DFT results

According to DFT (r2SCAN), Lu incorporated on the Nb sublattice in niobium tetratelluride in C2/c, No. 15 (1 in 6) has a ΔE_sub of -1.8 eV.
According to SCAN+rVV10, Lu incorporated on the Ta sublattice in wolframite indium tantalate in P2/c, No. 13 (1 in 4) (remark: doubtful: it includes the strain energy of another functional's geometry) has a ΔE_sub of 4.1 eV.
According to DFT (r2SCAN), BaNiSnGe2 in I4mm, No. 107 has a ΔH_f of -0.4 eV/atom.
According to hybrid DFT (HSE06), a neutral Si vacancy (site 4 of 4) in ordered Sn0.125Si0.875C in C2, No. 5 (48-atom cell, from the pure elements) (remark: doubtful: it includes the strain energy of another functional's geometry) has an E_f of 8.5 eV.
At the hybrid DFT (HSE06) level, a neutral Si vacancy (site 3 of 4) in Si2CGe in Pmc2_1, No. 26 (32-atom cell) shows a DOS within ~0.4 eV of E_F of 0.095 states/eV per atom.
According to hybrid DFT (HSE06), the (001) surface of Mg2CuAs2O8 in P-1 (6.2 Å film) has a mean distance to the closest neighbouring atom of 1.739 angstrom, a z_max − z_min of the slab's atomic positions of 4.693 angstrom and a smallest interatomic separation of 1.653 angstrom.
According to DFT-PBEsol, a neutral Zn-on-Cu antisite in Ru2CuZn9 in P4/mmm (48-atom cell, from the pure elements) has an E_f of 0.2 eV.
At the HSEsol level, Pt substituting for Pd in ZrPdAl5 in P4/mmm (1 in 4) shows a DOS within ~0.4 eV of E_F of 0.312 states/eV per atom.
At the DFT (r2SCAN) level, a neutral Cu vacancy in antiperovskite Co3CuN (35-atom cell) shows a DOS within ~0.4 eV of E_F of 0.488 states/eV per atom, a spin polarisation in the vicinity of the Fermi level of -63.87 %, a M_tot per cell of 35.49 μB and a largest single-site spin moment (m_max) of 1.693 μB.
At the DFT (r2SCAN) level, the LaCuAuGe2(100) surface in I-4m2, No. 119 (8.5 Å film) shows a work function φ of 3.9 eV.
At the DFT-PBEsol level, KCaAs in P4/nmm, No. 129 shows a bulk modulus B_0 of 24 GPa.
At the DFT (r2SCAN) level, Si incorporated on the P sublattice in biphosphammite (H6PNO4) (1 in 4) shows a M_tot per cell of 1 μB.
At the hybrid DFT (HSE06) level, Ti6TlSnC2 in Fm-3m shows a calculated energy gap of 0.0 eV.
According to HSE06+D3, V2Se5 in Pmmn (remark: doubtful: two programs disagree under rev-vdW-DF2) has a c of 6.356 angstrom.
According to HISS, the (001) surface of RuPt2 in I4/mmm (11.7 Å film) has a work function φ of 5.5 eV.
At the DFT (r2SCAN) level, Al incorporated on the Zn sublattice in V2Ir3Zn in P4/mmm, No. 123 (1 in 4) shows a DOS within ~0.4 eV of E_F of 0.795 states/eV per atom.